Computed values

Calculations on a near-interface O vacancy in a-SiO2/β-Ga2O3(010) (interface 1, depth 5.8 Å into a-SiO2, 2 silicon neighbors) with TASK (remark: one site in one model; a metastable level in HSE06; includes a wider rearrangement of the stack; not converged with the cell's size; the same calculation in HSE06 missed its lab check) yield a (+2/+1) CTL referenced to the VBM of β-Ga2O3 of 2.22 eV.